When SrPt3Al2 in P6/mmm is calculated with DFT-r2SCAN, the ΔHf is -1.1 eV per atom. We ran r2SCAN+rVV10 on Ti4CoPd in P4/mmm and found that its ΔHf is -0.4 eV per atom. When Rb2Mn3S4 in Ibam is calculated with r2SCAN+rVV10, the ΔHf is -1.3 eV per atom. We ran rev-vdW-DF2 on ordered MoTe1.5Se0.5 in P3m1 and found that its ΔHf is -0.3 eV per atom. We ran DFT-HSE06 on Sr3Ga2O6 in I4/mmm and found that its ΔHf is -2.5 eV per atom. We ran DFT-HSE06 on LuVO4 in Cmcm and found that its ΔHf is -3.0 eV per atom. We ran DFT-r2SCAN on BiCuS in Pnma and found that its ΔHf is -0.2 eV per atom. We ran DFT-r2SCAN on Zr5BN4 in I4/m and found that its ΔHf is -1.7 eV per atom. We ran DFT-r2SCAN on ZrCoGe in Pnma and found that its ΔHf is -0.7 eV per atom. We ran DFT-HSE06 on Zn2SiTe4 in I-4 and found that its ΔHf is -0.4 eV per atom. Experimentally, AgReO4 (I41/a) has a formation enthalpy of -176 kcal/mol, or -1.27 eV/atom (298 K). When scheelite-type AgReO4 is calculated with r2SCAN+rVV10, the ΔHf is -1.4 eV per atom. When MgAg3In3 in R-3m is calculated with DFT-r2SCAN, the ΔHf is 0.0 eV per atom.